r²SCAN gives a neutral copper vacancy defect in Ba₂PdCuAl₆ [R3̄m] (40-atom simulation cell) a DOS within ~0.4 eV of E_F of 0.312 states/eV per atom.

PBEsol predicts that the (100) RhCuSe₄ surface [P2/m] (14.4 Å thick film) has a specific surface energy of 0.43 J/m2.

PBEsol predicts that K₂MnSe₂ [Ibam] (remark: not the ground state) has a largest on-site spin moment of 4.219 μ_B.

DD-RSH-CAM gives a neutral yttrium vacancy defect in LaYO₃ [P6̄m2] (30-atom simulation cell) a computed largest energy gap near the Fermi level of 2.645 eV, a computed E_gap (HOMO-LUMO) of 0.982 eV, a net spin magnetization integrated over the cell of 3 μ_B and a largest on-site spin moment of 0.480 μ_B.

r2SCAN+SOC gives the (110) PdAuIn₂ surface [P4/mmm] (9.4 Å thick film) (remark: doubtful: the k-mesh, or the interpolation on it, may be too coarse) a workfunction of 4.45 eV.

r²SCAN gives the (112̄0) YZrCu₂Ga₂ surface [P6̄m2] (6.4 Å thick film) a computed band gap of 0.00 eV.

AM05 gives a neutral strontium-on-lanthanum antisite defect (site 3 of 3) in SrLa₃Au₄ [P4/mmm] (32-atom supercell, referenced to the pure elements) (remark: doubtful: it includes the strain energy of another functional's geometry) a formation energy E_f of -0.03 eV.

r2SCAN+D3(BJ) predicts that a nanosheet of Te₂Se [P6₃mc] (2L) has a harmonic average of the effective mass of holes over crystal directions of 1.150 m₀.

MACE-MPA-0 (machine-learned potential) gives a neutral tin-on-germanium antisite defect (site 2 of 2) in ordered Sn₀.₅Ge₂.₅N₄ [I4̄] (28-atom supercell, referenced to the pure elements) a formation energy E_f of 0.24 eV.

PET-OMAD-S (machine-learned potential) gives TaPd₆Cu₅ [Cmmm] a lowest optical-branch frequency at the BZ center (negative for an imaginary mode) of 98.15 cm⁻¹.

HSE06 gives a neutral nickel-on-titanium antisite defect in TiNi₄Au [F4̄3m] (24-atom simulation cell) a DOS within ~0.4 eV of E_F of 0.410 states/eV per atom, a spin polarization near E_F of -22.63 %, a net spin magnetization integrated over the cell of 7.295 μ_B and a largest on-site spin moment of 1.066 μ_B.

LDA predicts that the (11-20) surface of KNaCu2Te2 [P-3m1] (11.0 Å film) has an electron affinity (EA) of 3.18 eV.